DFT results

MoN<sub>5</sub>TaW<sub>3</sub> (space group P3m1, #156), P<sub>N</sub> center (site 1 of 5), 1 in every 20 substituted / PBEsol+DMFT / highest long-lived on-site d-electron moment in the paramagnetic (PM) phase 0.137 Bohr magnetons / largest instantaneous d-shell magnetic moment 1.726 Bohr magnetons
beta1-AlCu<sub>3</sub> (space group Fm-3m, #225), Mo<sub>Al</sub> center, 1 in every 8 substituted / PBEsol+DMFT / highest long-lived on-site d-electron moment in the paramagnetic (PM) phase 1.166 Bohr magnetons / largest instantaneous d-shell magnetic moment 2.118 Bohr magnetons
CoPt<sub>2</sub> (0 0 1) (space group I4<sub>1</sub>/amd, #141), 17.2 Å thin film / PBEsol+DMFT / highest long-lived on-site d-electron moment in the paramagnetic (PM) phase 1.908 Bohr magnetons / largest instantaneous d-shell magnetic moment 2.034 Bohr magnetons
pyrochlore Mn<sub>2</sub>O<sub>7</sub>Sc<sub>2</sub> / PBEsol+DMFT / highest long-lived on-site d-electron moment in the paramagnetic (PM) phase 2.968 Bohr magnetons / largest instantaneous d-shell magnetic moment 3.170 Bohr magnetons